| crystal | space group | case | functional | result |
|---|---|---|---|---|
| tetragonal intermetallic WRh₃Ga₂ | P4/mmm | - | DFT (r2SCAN) | electrons per atom (filled shells, W 5d) 4.8; band centre from the Fermi level (filled shells, W 5d) -3.16 eV; electrons per atom (filled shells, Rh 4d) 8.3; band centre from the Fermi level (filled shells, Rh 4d) -3.29 eV; electrons per atom (filled shells, Ga 4s) 1.0; band centre from the Fermi level (filled shells, Ga 4s) -8.20 eV |
| tetragonal intermetallic W₂RhIr₉ | P4/mmm | 193Ir Mössbauer spectrum | DFT (r2SCAN) | mean isomer shift against Ir metal 0.36 mm/s |
| orthorhombic CoFeO(PO₄) | Pnma | - | r²SCAN+U | shear modulus 55.0 GPa; Young's modulus 147 GPa; Poisson ratio 0.34; density 4.27 g/cm³; hydrostatic bulk modulus 150 GPa; universal anisotropy index 0.89 |
| tetragonal intermetallic Y₄MgAu₅ | P4/mmm | - | DFT (r2SCAN) | shear modulus 33.2 GPa; Young's modulus 88.8 GPa; Poisson ratio 0.34; density 10.3 g/cm³; hydrostatic bulk modulus 91.4 GPa; universal anisotropy index 0.06 |